Computed values

polar orthorhombic (Pca21) Hf0.5Zr0.5O2 with Y on 12.5% of the cation sites and compensating vacancies on 3.12% of the O sites, (001) film at 0% biaxial strain, one quasi-random Hf14Zr14Y4O62 cell; r2SCAN+rVV10; average Bader charge of O: -1.36 e
polar orthorhombic (Pca21) Hf0.5Zr0.5O2 with Zn on 3.12% of the cation sites and compensating vacancies on 1.56% of the O sites, (001) film at +2% biaxial strain, one quasi-random Zr16Hf15ZnO63 cell; r2SCAN+rVV10; average Bader charge of O: -1.35 e